Simulation summary

[ωB97M-V//PBE0-D3(BJ)] gas-phase reaction SiBr3N(CH3)2 → SiBr2N(CH3)2 + Br (remark: not checked against measurements): reaction enthalpy at 298 K = 373.4 kJ/mol
[r2SCAN-D4//ωB97X-D3(BJ)] vapor-phase ligand metathesis of Ti(CH3)Cl3 with AlH3 giving TiH(CH3)Cl2 and AlH2Cl (remark: not checked against measurements): reaction enthalpy at 298 K = 35.5 kJ/mol
[RPBE//PBE0-D3(BJ)] the gas-phase reaction Si2H6 → SiH3SiH2 + H (remark: not checked against measurements): reaction enthalpy at 298 K = 343.0 kJ/mol
[r2SCAN-D4//ωB97X-D3(BJ)] gas-phase reaction Si(OCH3)3(CH2CH2CH3) + SiH3OH → Si(OCH3)2(OSiH3)(CH2CH2CH3) + CH3OH, second reactant: a molecular model of a lone silanol, in its smallest model; surface modeled: silica (remark: not checked against measurements): reaction enthalpy at 298 K = -21.2 kJ/mol